DFT results

monoclinic HfO₂ [P2₁/c, monoclinic], Re_Hf center, spin magnetic moments of 3 and 2 μB in charge states -2 and -3, respectively, metastable in charge state -3 by HISS (remark: one charge is never the lowest (negative U); the spin is unsure; such values missed their lab check) → E_opt (vertical), electron photoionization to the conduction band from charge -3 1.18 eV